{"compound": "an adatom of Al on free-standing monolayer 1T-PtSe2", "method": "HSE", "remark": "the same atoms are lower as another defect; such sites, shapes and spins missed their lab check", "vertical distance of Al above the outermost atomic plane, charge +1 [angstrom]": 1.82, "net atomic charge of Al from Bader analysis, charge state +1 [e]": 0.88, "N_↑ − N_↓ (q = 0) [μ_B]": 1, "nearest-neighbor Al–Se distance in charge state 0 [angstrom]": 2.31, "vertical distance of Al above the outermost atomic plane, charge 0 [angstrom]": 0.19, "net atomic charge of Al from Bader analysis, charge state 0 [e]": 2.17}